tetragonal barium scandium germanide BaScGe (space group P4/nmm) by DFT-r2SCAN -> largest atomic magnetic moment 0.33 μ_B, saturation magnetic polarisation J_s 0.11 T, unsigned degree of spin polarisation at E_F 24 %, energy advantage of parallel spin alignment over the best alternative arrangement 20 meV per magnetic atom
tetragonal KTi₄As₃O₂ (space group P4/mmm) by DFT-r2SCAN (remark: the magnetic order is undecided) -> largest atomic magnetic moment 0.27 μ_B, saturation magnetic polarisation J_s 0.00 T, unsigned degree of spin polarisation at E_F 0.00 %, energy advantage of parallel spin alignment over the best alternative arrangement -4 meV per magnetic atom
monoclinic cobalt germanide Co₇Ge₂ (space group C2/m) by DFT-r2SCAN -> largest atomic magnetic moment 1.75 μ_B, saturation magnetic polarisation J_s 1.25 T, unsigned degree of spin polarisation at E_F 65 %, energy advantage of parallel spin alignment over the best alternative arrangement 33 meV per magnetic atom
Mg2V4O9 (space group C2/c) by DFT-r2SCAN -> largest atomic magnetic moment 1.19 μ_B, saturation magnetic polarisation J_s 0.47 T, unsigned degree of spin polarisation at E_F 100 %, energy advantage of parallel spin alignment over the best alternative arrangement 19 meV per magnetic atom
monoclinic lithium rhodium tantalum oxide Li₄RhTa₇O₂₂ (space group C2) by r2SCANh -> largest atomic magnetic moment 0.91 μ_B, saturation magnetic polarisation J_s 0.00 T, energy advantage of parallel spin alignment over the best alternative arrangement -1 meV per magnetic atom
PbCu2O4 (space group I41/a) by r2SCAN+U+rVV10 -> largest atomic magnetic moment 0.63 μ_B, saturation magnetic polarisation J_s 0.00 T, energy advantage of parallel spin alignment over the best alternative arrangement -5 meV per magnetic atom
monoclinic cesium iridium oxide Cs₂Ir₅O₁₀ (space group C2/m) by DFT-r2SCAN (remark: the magnetic order is undecided) -> largest atomic magnetic moment 0.28 μ_B, saturation magnetic polarisation J_s 0.00 T, unsigned degree of spin polarisation at E_F 0.00 %, energy advantage of parallel spin alignment over the best alternative arrangement -1 meV per magnetic atom
monoclinic intermetallic VAl₄ (space group Cm) by DFT-r2SCAN -> largest atomic magnetic moment 1.25 μ_B, saturation magnetic polarisation J_s 0.00 T, unsigned degree of spin polarisation at E_F 0.00 %
triclinic potassium manganese tungsten oxide KMnW₂O₈ (space group P1̄) by r2SCAN+U -> largest atomic magnetic moment 3.32 μ_B, saturation magnetic polarisation J_s 0.00 T, energy advantage of parallel spin alignment over the best alternative arrangement -6 meV per magnetic atom
triclinic titanium tin tungsten oxide Ti₁₅Sn₄WO₄₀ (space group P1) by r2SCANh -> largest atomic magnetic moment 0.50 μ_B, saturation magnetic polarisation J_s 0.04 T
monoclinic lanthanum iron antimonide La₃Fe₂Sb₆ (space group P2/c) by DFT-r2SCAN -> largest atomic magnetic moment 3.01 μ_B, saturation magnetic polarisation J_s 0.00 T, unsigned degree of spin polarisation at E_F 0.00 %, energy advantage of parallel spin alignment over the best alternative arrangement -85.2 meV per magnetic atom
orthorhombic Mn₄SiB₄ (space group Immm) by DFT-r2SCAN (remark: the magnetic order is undecided) -> largest atomic magnetic moment 2.32 μ_B, saturation magnetic polarisation J_s 0.00 T, unsigned degree of spin polarisation at E_F 0.00 %, energy advantage of parallel spin alignment over the best alternative arrangement -42 meV per magnetic atom
tetragonal bismuth nickel oxide Bi₂NiO₆ (space group P4₂/mnm) by r2SCANh (remark: the magnetic order is undecided) -> largest atomic magnetic moment 1.68 μ_B, saturation magnetic polarisation J_s 0.00 T
monoclinic Gd₂Si₂O₇ (space group P2₁/c) by DFT-r2SCAN (remark: the magnetic order is undecided) -> largest atomic magnetic moment 6.88 μ_B, saturation magnetic polarisation J_s 0.00 T, energy advantage of parallel spin alignment over the best alternative arrangement -1 meV per magnetic atom
Ca3ZnFe12Ti16O48 (space group Cm) by r2SCAN+U (remark: the magnetic order is undecided) -> largest atomic magnetic moment 3.44 μ_B, saturation magnetic polarisation J_s 0.67 T, energy advantage of parallel spin alignment over the best alternative arrangement 0.0 meV per magnetic atom
cubic titanium iridium silicide TiIrSi (space group F4̄3m) by DFT-r2SCAN -> largest atomic magnetic moment 0.50 μ_B, saturation magnetic polarisation J_s 0.22 T, unsigned degree of spin polarisation at E_F 59 %, energy advantage of parallel spin alignment over the best alternative arrangement 26.2 meV per magnetic atom